{"formula": "Sc5InN6", "sg": "Cmmm", "case": "+2% biaxial strain in the (100) plane", "xc": "HSEsol", "computed direct band gap [eV]": 1.521}
{"formula": "InAlBN3", "sg": "P3m1", "xc": "DFT (LDA)", "computed direct band gap [eV]": 0.223}